Computed values

crystal  space group  case  method  remark  result
BaSnHf2O6  Pmm2  +0.8% biaxial strain in the (001) plane  PBEsol  -  energy relative to the unstrained cell 1.480 meV/atom; mean in-plane stress, positive in tension 2.346 GPa
Ba2ZrSnO6  P4/mmm  +0.5% biaxial strain in the (001) plane  PET-OMat-S+D3(BJ) (machine-learned potential)  -  energy relative to the unstrained cell 0.692 meV/atom; mean in-plane stress, positive in tension 1.504 GPa
m-ZrO2  -  ε_[010] = -1%, uniaxial  PBE  doubtful: it includes the strain energy of another functional's geometry  energy relative to the unstrained cell 1.547 meV/atom
Si3CGe2  Cm, monoclinic  under biaxial strain of +2% in the (010) plane, other dimensions fixed  PBEsol  doubtful  energy relative to the unstrained cell 9.668 meV/atom
SnPb4S4Se  R3m, rhombohedral  ε_biax = -2.4% in the (11-20) plane  SevenNet-l3i5 (machine-learned potential)  -  energy relative to the unstrained cell 8.799 meV/atom; mean in-plane stress, positive in tension -2.221 GPa
HfSiC2  P6_3mc, hexagonal  ε_biax = +1.6% in the (0001) plane  PBEsol  doubtful  energy relative to the unstrained cell 5.386 meV/atom
TiCaCl5  C2/c, monoclinic  ε_[001] = +0.75%, uniaxial  PET-OMat-S (machine-learned potential)  -  energy relative to the unstrained cell 0.251 meV/atom; uniaxial stress, positive in tension 0.371 GPa
Sn2InCu3Ag2  Pm, monoclinic  +2% [010] uniaxial strain, lateral dimensions fixed  MACE-MPA-0 (machine-learned potential)  -  energy relative to the unstrained cell 1.985 meV/atom; uniaxial stress, positive in tension 1.652 GPa
Cd3Mg5S8  P-4, tetragonal  ε_[100] = +1%, uniaxial  WC  -  energy relative to the unstrained cell 0.205 meV/atom; uniaxial stress, positive in tension 0.280 GPa
beta-Y2Si2O7  C2/m  +1.6% uniaxial strain along [001]  MACE-MPA-0 (machine-learned potential)  -  energy relative to the unstrained cell 1.232 meV/atom; uniaxial stress, positive in tension 1.852 GPa
ZrHfAl4C5  R3m, rhombohedral  +1.5% [11-20] uniaxial strain, lateral dimensions fixed  MACE-MPA-0 (machine-learned potential)  -  energy relative to the unstrained cell 2.890 meV/atom; uniaxial stress, positive in tension 4.948 GPa
PbSnSi6  R3m, rhombohedral  under biaxial strain of -1.5% in the (0001) plane, other dimensions fixed  GFN1-xTB (tight binding)  -  energy relative to the unstrained cell 4.771 meV/atom; mean in-plane stress, positive in tension -2.085 GPa
RhIr  P4/mmm, tetragonal  ε_biax = -2.25% in the (001) plane  PET-OMAD-S (machine-learned potential)  -  energy relative to the unstrained cell 28.88 meV/atom; mean in-plane stress, positive in tension -14.89 GPa
GeSi9  R3m, rhombohedral  ε_biax = -2.25% in the (0001) plane  Tersoff (force field)  -  energy relative to the unstrained cell 13.93 meV/atom; mean in-plane stress, positive in tension -5.004 GPa
Ba2TiSnO6  P4/mmm  +2% biaxial strain in the (001) plane  PBEsol  -  energy relative to the unstrained cell 10.02 meV/atom; mean in-plane stress, positive in tension 5.941 GPa
Mg2Zn3O5  Imm2  -4.5% uniaxial strain along [100]  PBEsol  -  energy relative to the unstrained cell 9.754 meV/atom; uniaxial stress, positive in tension -5.867 GPa